Calculated properties

| crystal | space group | case | theory | remark | result |
|---|---|---|---|---|---|
| Zn8Cd4Be12Te23Br | P3m1, #156 | - | r2SCAN0 | - | computed occupied-unoccupied gap 0.000 eV |
| Rb2Mn3Se4 | Ibam | neutral Mn vacancy (site 2 of 2), 36-atom cell | r2SCAN0 | not the ground state | computed occupied-unoccupied gap 0.000 eV; net spin magnetisation per cell 53 Bohr magnetons; maximum site-projected spin moment 4.526 Bohr magnetons |
| CaMn2NAs | Cmcm | neutral Ca interstitial, 30-atom cell | DFT (LDA) | - | computed occupied-unoccupied gap 0.000 eV |
| SnGeS2Se2 | P2_1/m, #11 | Ga dopant on a Sn site, 1 in 4 | vdW-DF2 | doubtful: the moment doesn't fit the electron count, so bands are partly filled on this k-mesh | computed occupied-unoccupied gap 0.000 eV |
| ZnCd3O4 | Pmn2_1, #31 | Ga dopant on a Cd site (site 1 of 2), 1 in 12 | DFT-PBEsol | - | computed occupied-unoccupied gap 0.000 eV |
| LaSrPSe | R3m, #160 | neutral missing P atom, 28-atom cell | DFT-PBEsol | - | computed occupied-unoccupied gap 0.000 eV |
| AlInSe2 | Cc, #9 | Bi dopant on a Se site (site 2 of 2), 1 in 16 | DFT (LDA) | - | computed occupied-unoccupied gap 0.000 eV |
| LaPd6In | P4/mmm | - | DFT-HSE06 | - | computed occupied-unoccupied gap 0.000 eV |
| 8H-ZnS | P63mc | V substituting for Zn (site 2 of 4), 1 in 24 | DFT-HSE06 | - | computed occupied-unoccupied gap 1.511 eV; net spin magnetisation per cell 3 Bohr magnetons; maximum site-projected spin moment 2.539 Bohr magnetons |
| Al2CuAgTe4 | I-42m, #121 | Ge dopant on an Al site, 1 in 8 | DFT-r2SCAN | - | computed occupied-unoccupied gap 0.000 eV |
| Hg5CdTe6 | P3m1, #156 | neutral missing Hg atom (site 4 of 5), 36-atom cell | OFR2 | - | computed occupied-unoccupied gap 0.000 eV |
| RuAl2 | Fddd | Ca substituting for Ru, 1 in 8 | DFT-PBEsol | - | computed occupied-unoccupied gap 0.000 eV |
| TeAs2 | P-3m1, #164 | neutral missing As atom (site 1 of 3), 63-atom cell | rVV10 | - | computed occupied-unoccupied gap 0.000 eV |
| Al4N3P | Cmc2_1, #36 | O dopant on a N site (site 1 of 2), 1 in 18 | DFT-PBEsol | - | computed occupied-unoccupied gap 0.188 eV |
| chalcopyrite GaAgSe2 | I-42d, #122 | Nb dopant on a Ga site, 1 in 8 | DD-RSH-CAM | - | computed occupied-unoccupied gap 0.978 eV; net spin magnetisation per cell 2 Bohr magnetons; maximum site-projected spin moment 1.365 Bohr magnetons |
| enargite (Cu3AsS4) | - | Mn dopant on an As site, 1 in 4 | DFT-r2SCAN | doubtful: the moment doesn't fit the electron count, so bands are partly filled on this k-mesh | computed occupied-unoccupied gap 0.000 eV |